Simulation summary

rev-vdW-DF2 gives rhombohedral ReSSe [R3m] a C13 of 33.19 GPa, a C33 of 51.51 GPa, a C44 of 7.71 GPa and a Poisson's ratio νH in the Hill approximation of 0.298.